DFT results

r2SCAN+rVV10 gives antipolar orthorhombic (Pbca) Hf0.5Zr0.5O2 with Ca on 3.12% of the cation sites and compensating vacancies on 1.56% of the O sites (clamped to the polar phase's (111) plane at +1% biaxial strain, in its own lowest orientation, one quasi-random Zr16Hf15CaO63 cell) a volume per cation site of 33.99 Å³ and a mean in-plane stress (positive if tensile) of 4.8 GPa.
rev-vdW-DF2 predicts that SiCl3I adspecies on the Si termination of CoSi2(111) (remark: this method missed its lab check) has an adsorption energy (negative if bound) of -0.49 eV and a formation energy (against HCl(g), SiH4(g), HI(g) and H2(g)) of -3.48 eV.
rev-vdW-DF2 gives the band of the Ge-S stretch of SH bonded to Ge (mixed with the motion of the slab's own bonds; 4 modes per cell) on Ge(100)-2×1 saturated with one SH and one H per dimer (SH groups aligned on one side of the row) (A_cell = 1.3 nm²) a mean length of the stretching bonds of 2.268 Å.
ωB97M-V/SMD//B3LYP-D4 gives the first intermediate in the aqueous cleavage of the Hf-N bond of Hf(NH2)3-NHHf(NH2)3 (a cluster model of a nitrogen-rich nitride of Hf) by HF2⁻ (3 further explicit waters, etchant at 1 mol/L, a path on which the metal first binds the new group; at this point: with the bond whole and a new group other than water on the metal) a Hf-N Wiberg bond order (bond to the leaving group) of 0.42, an intrinsic atomic orbital charge on the central Hf of 1.53 e and an intrinsic atomic orbital charge on the leaving N of -0.97 e.
r2SCAN + T-matrix and Boltzmann transport predicts that a substitutional Pt dopant in Si (electrically neutral, 1x10^20 defects/cc) (remark: this method missed its lab check; rough, as its electronic state depends on the k-points; rough, as an atom is too loosely held to be harmonic) has a mean phonon-defect scattering rate (1 THz) of 120 ns⁻¹, a mean phonon-defect scattering rate (1.5 THz) of 49 ns⁻¹, a mean phonon-defect scattering rate (2 THz) of 120 ns⁻¹, a mean phonon-defect scattering rate (3 THz) of 310 ns⁻¹, a mean phonon-defect scattering rate (4 THz) of 140 ns⁻¹ and a mean phonon-defect scattering rate (6 THz) of 130 ns⁻¹.
RPBE on rescaled r2SCAN geometries gives a free-standing 1.93 nm thick (001) film of Al3Ti [I4/mmm] (D022 structure, 9 atomic layers, both faces Al-terminated) (remark: this method missed its lab check on elements' work functions) a work function of 4.11 eV.
ωB97X-D3(BJ) gives the reactant complex of the gas-phase ligand exchange AlH(CH3)2 + AlH3 → AlH2(CH3) + AlH2(CH3) (2S+1 = 1) an entropy at 298 K and 1 bar relative to the separated reactants of -158.5 J/(mol K), a Al-Al distance (additional bond between the two reactants) of 2.59 Å, a Al-Al Mayer bond order (additional bond between the two reactants) of 0.34, a H-Al distance (additional bond between the two reactants) of 1.72 Å, a H-Al Mayer bond order (additional bond between the two reactants) of 0.50 and a total Hirshfeld charge on the first reactant's atoms of 0.04 e.
ωB97X-D3(BJ) predicts that gaseous PH(CF3)⁺ (singlet, rearranged, cation of: hydrido(trifluoromethyl)phosphorus) has a zero-point energy of 0.639 eV, a lowest harmonic wavenumber of 115 cm-1 and a highest harmonic wavenumber of 2405 cm-1.
PBEsol on HSE06 geometries gives interstitial Pt in β-Si3N4 [P63/m] (charge -1, spin 1/2, about C3h symmetry, nucleus: Pt with 9 N at 2.55 to 2.93 Å and 3 Si at 2.58 Å, part of the defect and with the most spin) (remark: transition-metal guests' couplings missed their lab check; this charge is never the stable one; the orbital term is left out, and may be large) an axial ¹⁹⁵Pt hyperfine coupling b (A∥ = a + 2b) of 8.73 MHz.
optB88-vdW on rev-vdW-DF2 geometries gives an ordered monolayer of the silanetriol C11H26O4Si (O-H* + R-Si(OH)3 → O-Si(OH)2R* + H2O, R = 11-hydroxyundecyl) on hydroxylated α-Al2O3(0001), with 15.3 bridging OH per nm² (5.11 molecules per nm², 1 per cell) (remark: not checked against measurements; the silanes aren't cross-linked) a reaction energy per molecule (from the uncoated surface and the gas, negative if favourable) of -1.33 eV.
r2SCAN on r2SCAN+rVV10 geometries gives the adsorbed product of the step O-SiMe2(NMe2)* + H → O-SiMe2* + HNMe2 (earlier: SiMe2(NMe2)2 binds at O-H and loses NMe2 as HNMe2) on (101) face of alpha-cristobalite SiO2 carrying 4.9 hydroxyls per square nanometre as single silanols (0.61 nm⁻² coverage) (remark: the product may have lower forms) a shift of the vacuum level by the adsorbate (relative to the adsorbate-free surface) of -0.38 eV.
r2SCAN+rVV10 predicts that the reaction 1/2 O2(g) → O(surface) on clean TiN(100) surface after uptake of 2.8 O atoms/nm² (A = 0.71 nm² per surface cell) (remark: not checked against measurements; a rebuilt layer, which a real surface needn't reach) has a mean reaction energy (from zero up to this coverage) of -3.12 eV and a mean reaction energy (from 1.4 per nm² up to this coverage) of -2.98 eV.
optB88-vdW//r2SCAN+rVV10 gives tetrakis(tert-butoxo)hafnium adsorbed on a full inhibitor layer of trimethoxy(propyl)silane (bound by Si(nPr)(OMe)3 → SiC6H15O3* + ½ H2; 1.9 per nm²) on clean (0001) surface of ruthenium (slab cell with a surface area of 1.57 nm²) (remark: not checked against measurements) a molecular adsorption energy (negative if bound) of -1.33 eV.
a collision-limit estimate on ωB97M-V//PBE0-D3(BJ) gives the gas-phase reaction PH2(nPr) → PH2 + nPr (remark: not checked against measurements) a log10 of an upper bound on the high-pressure rate constant in s⁻¹ (200 °C) of -13.5, a log10 of an upper bound on the high-pressure rate constant in s⁻¹ (300 °C) of -7.7 and a log10 of an upper bound on the high-pressure rate constant in s⁻¹ (400 °C) of -3.7.
DD-r2SCAN + one-dimensional multiphonon theory with HSE06 coupling predicts that a substitutional Cd impurity at the Ga site paired with the N vacancy in GaN (total spin moment of 0 μB in the +2 charge state and 1 μB in the +1 charge state) (remark: one charge is never the lowest (negative U); from an extrapolated curve; other routes probably dominate; such values missed their lab check badly, and real capture can be far faster) has a direct multiphonon capture cross-section at 300 K (electron capture at charge +2) of 1.5e-22 cm².
r2SCAN+rVV10 predicts that the reaction HfCl4 → HfCl3* + Cl* at a full inhibitor layer of aniline (bound by aniline → C6H6N* + H*; 4.5 per nm²) on clean C54-TiSi2(001) (slab cell with a surface area of 1.57 nm²) (remark: not checked against measurements; the inhibitors move aside, over an unknown barrier; the slab has a lower form) has a reaction energy (from the separated reactants to the adsorbed products) of 1.28 eV.